Calculated properties

InAlPAs (Pmm2), at 0.5 GPa; HSE06@PBE; theoretical band gap Eg 1.63 eV
rhombohedral InGa₂AlO₆ (R3), +1% strain along [11̄00], no Poisson relaxation; SCAN; theoretical band gap Eg 3.17 eV
monoclinic Ga₄Al₄N₇As (Pm), +1.6% strain along [100], no Poisson relaxation; PBE+D3(BJ); theoretical band gap Eg 0.00 eV
SrTiO3 (Amm2); r2SCAN; theoretical band gap Eg 2.54 eV [measured: SrTiO3 (Pm-3m): band gap 3.2 eV (298 K)]